cubic W in Im$\bar{3}$m, no. 229, Ar in an interstitial position, Ar(g) → Ar at the minimum-energy site, 4 W in its coordination shell by PBEsol on rescaled r²SCAN geometries (remark: not checked against measurements; the small cell strains the interstitial, raising its energy) → solution energy without ZPE correction 14.47 eV, ZPE-corrected solution energy (ZPE from r2SCAN) 14.55 eV
H-covered Ge(110) with one adatom bound to each topmost Ge, etch step (*Ge)(*GeH)2GeF + F2(g) → (*Ge)(*GeH)GeF2 + *GeHF (F2 breaking the Ge-Ge chain bond), simulation box with 1.36 nm² in-plane area by HSE06-D3(BJ)//r²SCAN+rVV10 with a ωB97M-V cluster correction (remark: not checked against measurements; the molecule's second half may instead land elsewhere or escape) → ΔE$_{rxn}$ from isolated reactants to product -5.73 eV
chlorinated alpha-Al$_2$O$_3$ (0001) with 5.1 terminal Cl per nm² plus 5.1 bridging OH per nm², surface O atom (bonded to 3 Al, and to Si of the adsorbate; 2.6 Å below the adsorbate-free surface's top heavy atom) beside the adsorbed product of the step O-H* + SiH2(NEt2)2 → O-SiH2(NEt2)* + HNEt2, adsorption density 0.73 nm⁻² by HSE06 ΔSCF on r²SCAN+rVV10 geometries (remark: its lab check passed, but had no case like this; the product may have lower forms) → O 1s binding energy (referenced to the vacuum level of the adsorbate-free surface, calibrated to one measured line) 538.83 eV, O 1s binding energy shift relative to the substrate peak 0.75 eV
HCOOH* decomposition to CHOH* and O* on the (111) face of rhodium carrying 1.3 acetylacetonate groups per square nanometer, 1.57 nm² cell, acac: acetylacetonate by RPBE//rev-vdW-DF2 (remark: the barrier may be too high, as the path starts above the reactants' lowest state) → activation energy (E$_a$) relative to the adsorbed reactant state 1.17 eV, reverse reaction barrier with respect to separately adsorbed products 0.89 eV